Simulation summary

## BaMg<sub>2</sub>BiSb [P3m1], 600 K
r2SCAN+rVV10 results
κ<sub>L</sub> along a in a single 100 nm grain: 1.9 W/(m·K)
lattice contribution to the thermal conductivity along b within one grain of size 100 nm: 1.9 W/(m·K)
lattice thermal conductivity along the c axis within a single 100 nm grain: 1.5 W/(m·K)

## Pb<sub>2</sub>PdBr<sub>6</sub> [P2<sub>1</sub>/c], 300 K
r2SCAN+rVV10 results
κ<sub>L</sub> along a in a single 100 nm grain: 0.38 W/(m·K)
lattice contribution to the thermal conductivity along b within one grain of size 100 nm: 0.35 W/(m·K)
lattice thermal conductivity along the c axis within a single 100 nm grain: 0.36 W/(m·K)

## InSiP3 [Pnma], at 300 K
r²SCAN results
κ<sub>L</sub> along a in a single 100 nm grain: 2.6 W/(m·K)
lattice contribution to the thermal conductivity along b within one grain of size 100 nm: 3.8 W/(m·K)
lattice thermal conductivity along the c axis within a single 100 nm grain: 1.3 W/(m·K)

## RbDy2CuSe4 [Cmcm], at 300 K
r2SCAN+rVV10 results
κ<sub>L</sub> along a in a single 100 nm grain: 2.5 W/(m·K)
lattice contribution to the thermal conductivity along b within one grain of size 100 nm: 1.1 W/(m·K)
lattice thermal conductivity along the c axis within a single 100 nm grain: 1.2 W/(m·K)

## K<sub>5</sub>ScO<sub>4</sub> [Pmmn], 300 K
r²SCAN results
κ<sub>L</sub> along a in a single 100 nm grain: 1.9 W/(m·K)
lattice contribution to the thermal conductivity along b within one grain of size 100 nm: 1.8 W/(m·K)
lattice thermal conductivity along the c axis within a single 100 nm grain: 1.3 W/(m·K)

## Zn<sub>4</sub>MnSe<sub>4</sub>S [Imm2], 300 K
r²SCAN results
κ<sub>L</sub> along a in a single 100 nm grain: 6.6 W/(m·K)
lattice contribution to the thermal conductivity along b within one grain of size 100 nm: 4.2 W/(m·K)
lattice thermal conductivity along the c axis within a single 100 nm grain: 5.3 W/(m·K)

## La<sub>4</sub>Si<sub>2</sub>O<sub>7</sub>S<sub>3</sub> [I4<sub>1</sub>/amd], 600 K
r²SCAN results
κ<sub>L</sub> along a in a single 100 nm grain: 1.1 W/(m·K)
lattice contribution to the thermal conductivity along b within one grain of size 100 nm: 1.1 W/(m·K)
lattice thermal conductivity along the c axis within a single 100 nm grain: 0.82 W/(m·K)

## Sr<sub>3</sub>Ga<sub>3</sub>N<sub>5</sub> [P-1], 600 K
r²SCAN results
κ<sub>L</sub> along a in a single 100 nm grain: 1.6 W/(m·K)
lattice contribution to the thermal conductivity along b within one grain of size 100 nm: 1.5 W/(m·K)
lattice thermal conductivity along the c axis within a single 100 nm grain: 1.7 W/(m·K)

## AgScHfS<sub>4</sub> [Imma], 300 K
r²SCAN results
κ<sub>L</sub> along a in a single 100 nm grain: 1.9 W/(m·K)
lattice contribution to the thermal conductivity along b within one grain of size 100 nm: 1.8 W/(m·K)
lattice thermal conductivity along the c axis within a single 100 nm grain: 1.4 W/(m·K)

## BaInAlTe4 [P4/nbm], at 600 K
r2SCAN+rVV10 results
κ<sub>L</sub> along a in a single 100 nm grain: 0.62 W/(m·K)
lattice contribution to the thermal conductivity along b within one grain of size 100 nm: 0.62 W/(m·K)
lattice thermal conductivity along the c axis within a single 100 nm grain: 0.83 W/(m·K)

## GaS2 [P-1], at 300 K
r2SCAN+rVV10 results
κ<sub>L</sub> along a in a single 100 nm grain: 8.1 W/(m·K)
lattice contribution to the thermal conductivity along b within one grain of size 100 nm: 0.98 W/(m·K)
lattice thermal conductivity along the c axis within a single 100 nm grain: 4.8 W/(m·K)

## CuCd<sub>2</sub>(PO<sub>4</sub>)<sub>2</sub> [P-1], 300 K
r²SCAN results
κ<sub>L</sub> along a in a single 100 nm grain: 2.8 W/(m·K)
lattice contribution to the thermal conductivity along b within one grain of size 100 nm: 2.6 W/(m·K)
lattice thermal conductivity along the c axis within a single 100 nm grain: 2.7 W/(m·K)

## Y(CN2)F [P21/m], at 300 K
r²SCAN results
κ<sub>L</sub> along a in a single 100 nm grain: 4.6 W/(m·K)
lattice contribution to the thermal conductivity along b within one grain of size 100 nm: 5.6 W/(m·K)
lattice thermal conductivity along the c axis within a single 100 nm grain: 4.0 W/(m·K)

## BaAl<sub>2</sub>SnS<sub>6</sub> [C2/c], 600 K
r2SCAN+rVV10 results
κ<sub>L</sub> along a in a single 100 nm grain: 0.79 W/(m·K)
lattice contribution to the thermal conductivity along b within one grain of size 100 nm: 0.77 W/(m·K)
lattice thermal conductivity along the c axis within a single 100 nm grain: 1.1 W/(m·K)

## CaSO<sub>4</sub> [P6<sub>2</sub>22], 300 K
r²SCAN results
κ<sub>L</sub> along a in a single 100 nm grain: 1.9 W/(m·K)
lattice contribution to the thermal conductivity along b within one grain of size 100 nm: 1.9 W/(m·K)
lattice thermal conductivity along the c axis within a single 100 nm grain: 2.8 W/(m·K)

## wurtsalt ZnZrN2 [P3m1], at 300 K
r²SCAN results
κ<sub>L</sub> along a in a single 100 nm grain: 6.5 W/(m·K)
lattice contribution to the thermal conductivity along b within one grain of size 100 nm: 6.5 W/(m·K)
lattice thermal conductivity along the c axis within a single 100 nm grain: 4.0 W/(m·K)

## ordered W<sub>0.5</sub>Mo<sub>0.5</sub>Te<sub>1.5</sub>Se<sub>0.5</sub> [P-6m2], 600 K
r2SCAN+rVV10 results
κ<sub>L</sub> along a in a single 100 nm grain: 9.1 W/(m·K)
lattice contribution to the thermal conductivity along b within one grain of size 100 nm: 9.1 W/(m·K)
lattice thermal conductivity along the c axis within a single 100 nm grain: 0.29 W/(m·K)

## PbAs<sub>2</sub>O<sub>6</sub> [P-31m], 300 K
r²SCAN results
κ<sub>L</sub> along a in a single 100 nm grain: 8.3 W/(m·K)
lattice contribution to the thermal conductivity along b within one grain of size 100 nm: 8.3 W/(m·K)
lattice thermal conductivity along the c axis within a single 100 nm grain: 2.1 W/(m·K)

## minrecordite (CaZn(CO<sub>3</sub>)<sub>2</sub>), 600 K
r²SCAN results
κ<sub>L</sub> along a in a single 100 nm grain: 2.3 W/(m·K)
lattice contribution to the thermal conductivity along b within one grain of size 100 nm: 2.3 W/(m·K)
lattice thermal conductivity along the c axis within a single 100 nm grain: 1.7 W/(m·K)

## Cs<sub>2</sub>UO<sub>4</sub> [I4/mmm], 600 K
r²SCAN results
κ<sub>L</sub> along a in a single 100 nm grain: 2.3 W/(m·K)
lattice contribution to the thermal conductivity along b within one grain of size 100 nm: 2.3 W/(m·K)
lattice thermal conductivity along the c axis within a single 100 nm grain: 0.66 W/(m·K)

## Ca<sub>5</sub>Si<sub>2</sub>N<sub>6</sub> [C2/c], 600 K
r²SCAN results
κ<sub>L</sub> along a in a single 100 nm grain: 1.7 W/(m·K)
lattice contribution to the thermal conductivity along b within one grain of size 100 nm: 1.4 W/(m·K)
lattice thermal conductivity along the c axis within a single 100 nm grain: 1.6 W/(m·K)

## LiMg<sub>2</sub>ReN<sub>4</sub> [Pmn2<sub>1</sub>], 300 K
r²SCAN results
κ<sub>L</sub> along a in a single 100 nm grain: 7.7 W/(m·K)
lattice contribution to the thermal conductivity along b within one grain of size 100 nm: 7.8 W/(m·K)
lattice thermal conductivity along the c axis within a single 100 nm grain: 11 W/(m·K)

## Sc<sub>4</sub>Zr<sub>3</sub>O<sub>12</sub> [P-1], 600 K
r²SCAN results
κ<sub>L</sub> along a in a single 100 nm grain: 2.0 W/(m·K)
lattice contribution to the thermal conductivity along b within one grain of size 100 nm: 2.1 W/(m·K)
lattice thermal conductivity along the c axis within a single 100 nm grain: 2.0 W/(m·K)

## Mg<sub>3</sub>Ta<sub>6</sub>O<sub>11</sub> [P-3m1], 300 K
r²SCAN results
κ<sub>L</sub> along a in a single 100 nm grain: 8.1 W/(m·K)
lattice contribution to the thermal conductivity along b within one grain of size 100 nm: 8.1 W/(m·K)
lattice thermal conductivity along the c axis within a single 100 nm grain: 4.5 W/(m·K)